r2SCAN on HSE06 geometries gives Ir incorporated on the Sn sublattice in tetragonal rutile tin(IV) oxide (charge +2, spin 1/2, about D2h symmetry, nucleus: O with 3 Sn at 2.05 to 2.08 Å, 3.8 Å from the atom with the most spin, mean of 4 alike) a ¹⁷O NQCC of 6.43 MHz and a local spin population from Voronoi analysis of 0.008 electrons.